{"compound": "SiO2/Si3N4 stack (structure 2)", "system": "N atom (bonded to 3 Si at 1.68 to 1.82 Å; 2.8 Å from the defect's centre; 6.6 Å into the amorphous Si3N4 from the interface) at an N dangling bond (backed by two Si) (charge -1; 5.1 Å into the amorphous Si3N4 from the interface) in a stack", "method": "HSE", "remark": "one small model of the interface", "ground-state IAO charge of N [e]": -1.14}
{"compound": "Al2O3 on (0001)-oriented GaN", "system": "N atom (bonded to 4 Ga at 1.94 to 1.97 Å; 1.5 Å into the GaN from the interface at the Ga face (0001) of GaN) in a stack", "method": "HSE", "remark": "one small model of the interface; the glass has partly ordered", "ground-state IAO charge of N [e]": -0.85}
{"compound": "Si3N4/Al0.25Ga0.75N structure with polar interfaces", "system": "N atom (bonded to 3 Si at 1.74 to 1.82 Å; 1.8 Å from the defect's centre; 1.8 Å into the amorphous Si3N4 from the interface at the N face (000-1) of Al0.25Ga0.75N) at a Si dangling bond (backed by three N) (charge 0; spin moment 1 μB; 1.0 Å into the amorphous Si3N4 from the interface at the N face (000-1) of Al0.25Ga0.75N) in a stack", "method": "HSE", "remark": "one small model of the interface", "ground-state IAO charge of N [e]": -1.07}
{"compound": "Si3N4 on Si(001)", "system": "N atom (bonded to 1 H at 1.02 Å and 2 Si at 1.70 to 1.72 Å; at the interface) in a stack", "method": "HSE", "remark": "one small model of the interface", "ground-state IAO charge of N [e]": -1.01}